BEEF-vdW predicts that Ag₄Pt₄Sc₃Y (Cm) has a DOS within ~0.4 eV of E_F of 0.519 states/eV per atom.
r2SCAN+SOC gives SSc₃Se₂ (Immm) a formation energy of -1.9 eV per atom.